* HfAu4Cd (C2/m): r2SCAN meta-GGA density of states within about 0.2 eV of the Fermi level 0.307 states/eV per atom, shear modulus (Hill average) 37.80 GPa, Young's modulus (Hill average) 103.6 GPa, Poisson's ratio (Hill average) 0.370, longitudinal speed of sound in a polycrystal 3.372 km/s, transverse speed of sound in a polycrystal 1.532 km/s
* BaCaIrZn₆ (P3m1): HSE06 hybrid DFT volume 20.6 Å³/atom
* Sc3O (P6322): GGA-PBEsol lowest optical phonon at the zone centre (negative if imaginary) 147.9 cm⁻¹
* CaSn₂S₃ (P-3m1): WC energy of formation -1.12 eV/atom
* CaLaFe₄Ge₄ (P4/mmm), lattice parameters set to CaLaRu₄Ge₄ values: GGA-PBEsol density of states within about 0.2 eV of the Fermi level 0.714 states/eV per atom
* C2H7N3O2 (P-1): r2SCAN+rVV10 (remark: doubtful) hole mass (harmonic mean over directions) 3.296 m_e
* KSc₂NbO₆ (R3): HSE06 hybrid DFT volume 12.8 Å³/atom
* Mo₂Zn₂C (P6₃/mmc): r2SCAN meta-GGA density 7.669 g/cm³, mean distance to the nearest neighbour 2.318 Å, lattice constant a 2.989 Å, lattice constant c 18.73 Å, mean distance from the Zn site to its 10 nearest neighbours 2.890 Å
* Hf6PtSn (P-3), +3% biaxial strain in the (0001) plane: r2SCAN meta-GGA volume 21.1 Å³/atom
* Ca3MgGe6 (Pm): optB88-vdW (remark: doubtful: it includes the strain energy of another functional's geometry) energy of formation -0.30 eV/atom
* C₁₆H₁₁ClO (P1), -1% isotropic strain within the (001) plane: r2SCAN+D3(BJ) (remark: doubtful) mean electron mass 5.83 m_e
* MoIr₃Co₂ (P-6m2): GGA-PBEsol density of states within about 0.2 eV of the Fermi level 0.985 states/eV per atom, spin polarisation near the Fermi level -6.81 %, largest spin moment on one atom 1.587 μB
* FeIr₃ (Pm-3m), under uniaxial strain of +1.6% in the [001] direction, other dimensions fixed: r2SCAN meta-GGA theoretical band gap 0.00 eV
* SnAsSe (Pnna): rev-vdW-DF2 hole mass (harmonic mean over directions) 0.517 m_e
* SnGe₂SeTe₂ (Immm): r2SCAN meta-GGA volume 26.8 Å³/atom
* AgCuPS4 (I-4): GGA-PBEsol volume 20.8 Å³/atom
* CoIr₂Al₄ (C2/m): PBEsol+DMFT theoretical band gap 0.00 eV
* Li₂InGaSe₄ (I-42m): DFT-LDA volume 22.4 Å³/atom
* Sc₄PSeS₂ (P2/m): PET-OMat-S (machine-learned potential) volume 18.8 Å³/atom
* Nb₂NiPt (P2/m), +0.75% isotropic strain within the (001) plane: SCAN+rVV10 density of states within about 0.2 eV of the Fermi level 0.948 states/eV per atom
* Sn₅Ge₂Si₃ (Imm2): MACE-MPA-0 (machine-learned potential) lowest optical phonon at the zone centre (negative if imaginary) 27.24 cm⁻¹
* BaCu3O4 (Pm-3n): BEEF-vdW density of states within about 0.4 eV of the Fermi level 0.619 states/eV per atom
* Sr₂Si₃O₈ (C2/m): HSE06 hybrid DFT theoretical band gap 5.55 eV
* UCoGa₅ (P4/mmm), uniaxially strained by +3% along [001]: HSE06 hybrid DFT density of states within about 0.2 eV of the Fermi level 0.287 states/eV per atom, energy relative to the unstrained cell 7.224 meV/atom, uniaxial stress, positive in tension 4.895 GPa
* Ca2Pt2Zn (Immm): vdW-DF3-opt2 (remark: doubtful: it includes the strain energy of another functional's geometry) energy of formation -0.90 eV/atom
* CsY₂F₇ (Cmmm): AK13 mean electronic relative permittivity 2.084, long-wavelength refractive index (mean over directions) 1.444
* Nb₅CoZn₄ (P4/mmm): r2SCAN+rVV10 volume 15.5 Å³/atom
* V3Ge (Pm-3n), on the lattice of V3Sn: WC theoretical band gap 0.00 eV; vs expt.: unstrained V3Ge (A15, Pm-3n): band gap 0 eV (a metal, no gap)
* NiCo₄Ge₂ (R-3m), +1.5% isotropic strain within the (0001) plane: SevenNet-l3i5 (machine-learned potential) energy relative to the unstrained cell 5.825 meV/atom, mean in-plane stress, positive in tension 4.954 GPa
* Sn₂MnReO₆ (Fm-3m), lattice parameters set to Pb₂MnReO₆ values: GGA-PBEsol (remark: doubtful) theoretical band gap 0.00 eV
* SrNiCuAu (Pm), +0.5% biaxial strain in the (100) plane: DFT-LDA density of states within about 0.2 eV of the Fermi level 0.449 states/eV per atom, energy relative to the unstrained cell 0.413 meV/atom, mean in-plane stress, positive in tension 0.634 GPa
* Cu₆Ge (R-3m), lattice parameters set to Cu₆Sn values: AM05 density of states within about 0.2 eV of the Fermi level 0.303 states/eV per atom